Computed values

Within DFT-r2SCAN, SrAu₂Ga₅ (C2/m) is found to have a K0 of 69 GPa.
Within DFT-r2SCAN, Sc4Pt3 (R-3m) is found to have a N(EF) with SOC of 0.47 per eV per atom and a cohesive energy per atom with spin-orbit coupling (SOC) of 5.69 eV atom⁻¹.
Within r2SCAN+rVV10, Rb2SnIBr5 (I4mm) is found to have an electron effective mass for density of states calculations of 0.31 m_e, an effective density of states at the conduction band edge at 300 K of 4.4e+18 per cm³, a splitting between the lowest and second-lowest conduction bands of 3.64 eV, an effective mass of holes of 1.3 m_e, an effective hole mass for density of states calculations of 3.2 m_e and a VB effective density of states at 300 K of 1.4e+20 per cm³.
Cu2GaF6 (Pnnm) was studied in r2SCAN+U, where its occupation n_2p per F atom equals 5.6 and its occupied F 2p band centre relative to the VBM equals -5.94 eV.
Re2SCl8 (C2/m) was studied in r2SCAN+rVV10, where its Re–S nearest-neighbor distance equals 2.09 Å and its Re–Cl nearest-neighbor distance equals 2.25 Å.
ZnInGaTeS3 (P1) was studied in r2SCAN+rVV10, where its electron effective mass for density of states calculations equals 0.22 m_e, its effective density of states at the conduction band edge at 300 K equals 2.6e+18 per cm³, its splitting between the lowest and second-lowest conduction bands equals 1.15 eV, its effective mass of holes equals 0.87 m_e, its effective hole mass for density of states calculations equals 2.0 m_e and its VB effective density of states at 300 K equals 7.3e+19 per cm³.
MnAgZn (P4/nmm) was studied in DFT-r2SCAN, where its occupation n_3d per Mn atom equals 5.7, its manganese 3d band centre (filled states only, Fermi level at zero) equals -3.23 eV, its occupation n_4d per Ag atom equals 9.9, its silver 4d band centre (filled states only, Fermi level at zero) equals -5.02 eV, its occupation n_3d per Zn atom equals 10 and its zinc 3d band centre (filled states only, Fermi level at zero) equals -7.61 eV.
CaZnPBr (R3̄m) was studied in r2SCAN+rVV10, where its volume per atom equals 23.4 Å3/atom.
ThZrN₂Te (P2₁/m) was studied in DFT-r2SCAN, where its occupation n_6d per Th atom equals 1.8, its occupied Th 6d band centre relative to the VBM equals -3.41 eV, its occupation n_5f per Th atom equals 0.6, its occupied Th 5f band centre relative to the VBM equals -2.27 eV, its occupation n_4d per Zr atom equals 2.1 and its occupied Zr 4d band centre relative to the VBM equals -3.48 eV.
K₂CuPdF₆ (I4/mmm) was studied in r2SCAN shifted to the HSE06 gap, where its lowest photon energy with direct absorption coefficient α_dir ≥ 1 μm⁻¹ equals 3.54 eV, its calculated absorption onset energy minus bandgap equals 0.27 eV, its lowest photon energy with direct absorption coefficient α_dir ≥ 10 μm⁻¹ equals 3.61 eV, its direct absorption coefficient at 589 nm equals 0.00 per μm and its limiting efficiency of a 0.5-micrometre-thick solar cell based on the direct absorption spectrum equals 1.0 %.
Within r2SCAN+rVV10, Cs₂IrOCl₅ (Cmcm) is found to have a B/G of 2.11, a longitudinal sound velocity vL of 2.68 km s⁻¹, a transverse elastic wave velocity vt of 1.45 km s⁻¹, a Debye-averaged speed of sound of 1.61 km s⁻¹, a Debye temperature θD of 159 K and a minimum lattice thermal conductivity κ_min of 0.34 W m⁻¹ K⁻¹.
Rb5Au2Te (I4/mcm) was studied in DFT-r2SCAN, where its Vzz at the Te nucleus equals 2.85 ×10²¹ V/m² and its asymmetry parameter of the electric field gradient at Te equals 0.00.
K₂InVF₆ (P1̄) was studied in DFT-HSE06, where its max abs(m) in V atomic spheres equals 1.54 μ_B.
Within DFT-r2SCAN, GdP₇ (P2₁/c) is found to have a formation energy per atom of -0.45 eV atom⁻¹.
MgBe₂P₂ (P3̄m1) was studied in DFT-r2SCAN, where its G equals 64.4 GPa, its Young modulus equals 157 GPa, its Poisson ratio equals 0.22, its ρ equals 2.43 g/cm3, its bulk modulus −V(∂P/∂V) equals 93.6 GPa and its universal elastic anisotropy (AU) equals 0.45.
Mg2ZnAl (Cm) was studied in DFT-r2SCAN, where its absorption cross section per unit volume of a small sphere in water from 400 to 700 nm equals 5.0 μm²/μm³ and its absorption cross section per unit volume of a small sphere in water from 700 to 1350 nm equals 1.4 μm²/μm³.